Computed values

compound  case  functional  remark  C_Q (e²qQ/h) of ¹⁷O [MHz]  EFG asymmetry parameter η
amorphous In-Zn oxide (In:Zn = 5:1)  O atom (bonded to 4 In; 3.60 Å from the defect) at interstitial H (charge +1; as a hydroxyl; nearest metals Zn at 2.4 Å, In at 2.6 Å, In at 2.7 Å, In at 3.0 Å and In at 3.1 Å)  DFT-r2SCAN  such values missed their lab check; a learned potential made the glass  1.92  0.36
amorphous mixed oxide of indium, gallium and zinc in the atomic proportions 1:1:2  O atom (bonded to 1 Ga and 2 Zn at 1.80 to 1.99 Å), quenched, defect-free, sample ID 8  DFT-r2SCAN  such values missed their lab check; a learned potential made the glass  -3.71  0.65